{"compound": "SrCa", "space_group": "P4/mmm", "system": "(110) surface plane, 11.5 Å thin film", "method": "r²SCAN+D4", "remark": "doubtful: it includes the strain energy of another functional's geometry", "surface energy γ [J m⁻²]": 0.44}
{"compound": "MgCu2-type BaPd2", "system": "substitutional Cu on the Pd site (Cu_{Pd}), 1 in every 16 substituted", "method": "DFT-r2SCAN", "a-axis length [Å]": 8.006, "⟨d⟩ from the doped site to its 6 NNs [Å]": 2.744, "lattice volume change on a per-atom basis [%]": -0.503}